Simulation summary

[DFT-LDA] Ca₃PtAl₃Sn₂, (101̄0) thin film, about 12 Å thick (on the ordered crystal's own axes): density of states within about 0.2 eV of the Fermi energy = 0.498 states/eV per atom
[r2SCAN+rVV10] (100) Ni₂HfGe₂ surface (space group I4/mmm), 7.6 Å film: work function φ = 4.7 eV
[SCAN+rVV10] TiAuAl (space group F4̄3m), Ti-site Sc (ScTi), 1 in 8 (remark: doubtful: it includes the strain energy of another functional's geometry): ΔE_sub = -0.2 eV
[BLYP] Sr₂Pd₆Sn (space group C2/m): volume per atom = 22 A^3/atom
[DFT (r2SCAN)] Ba₂Ga₂Al₂Se₇S (space group Cm): calculated E_gap = 2.4 eV
[hybrid DFT (HSE06)] (101̄0) Au₂In₆Sn surface (space group P3̄m1), 4.0 Å film: work function φ = 3.9 eV
[DFT (r2SCAN)] ScInZnSe3 (space group P21/m): lattice parameter a = 7.995 Å, unit cell dimension b = 3.932 Å, unit-cell parameter c = 10.62 Å, density = 4.934 g/cm^3, mean nearest-neighbour (NN) spacing = 2.625 Å, angle between the a and c axes of the conventional cell = 111.4 °
[hybrid DFT (HSE06)] (112̄0) CdSnS₂ surface (space group P6₃mc), 9.9 Å film: mean nearest-neighbour (NN) spacing = 2.521 Å, distance between the top and bottom atomic planes of the slab = 8.577 Å, shortest interatomic distance = 2.469 Å
[HSEsol+SOC] (112̄0) BaPd₂Ga surface (space group R3̄m), 4.4 Å film (remark: doubtful: it includes the strain energy of another functional's geometry): surface energy γ = 1.0 J m⁻²
[DFT (r2SCAN)] (100) TiIrCoGe surface (space group I4̄m2), 7.7 Å film: work function φ = 4.4 eV
[DFT (r2SCAN)] Zr₄Ir₄FeCoNi₂Al₄ (space group I4̄2m): magnetic moment = 0.1 Bohr magnetons per atom
[DFT (PBEsol)] ZrPd₃ (space group Pm3̄m), neutral Pd vacancy (VPd), 32-atom cell, Pd-rich: E_f = 2.5 eV